formula	space group	case	method	distance from the Cr atom to its nearest neighbour, Sb (charge +1) [Å]	displacement of the Cr atom from the lattice site (charge +1) [Å]	distance from the Cr atom to its nearest neighbour, Sb (charge 0) [Å]	displacement of the Cr atom from the lattice site (charge 0) [Å]	distance from the Cr atom to its nearest neighbour, Sb (charge -1) [Å]	displacement of the Cr atom from the lattice site (charge -1) [Å]
AlSb	F-43m	Cr on Al's site	r²SCAN+rVV10	2.66	0.12	2.65	0.05	2.67	0.01